First-principles data

Formula, Symmetry, Case, Theory, Remark, E_f [eV]
BiSbSeTe2, P-1, "neutral Sb interstitial, 30-atom cell, from the pure elements", DFT-LDA, doubtful: it includes the strain energy of another functional's geometry, 1.35